Calculated properties

## CuCa₂Ge₂ (C2/m), tantalum atom occupying a calcium lattice site (11-fold site), 1 in 12
DFT-PBEsol results
substitution energy: 2.2 eV